At the PBEsol level, SbSnTe (space group P-3m1, No. 164) (wavelength: 300, thickness: 10) shows a yellowness (b*) of -1, a chroma of 2, a solar absorptivity of a planar surface of 29 %, a daylight transmittance at a film thickness of 10 nm of 12 %, an energy width of the hyperbolic regime of 0.00 eV and a 300 nm reflectivity contrast between light polarizations of 0 points.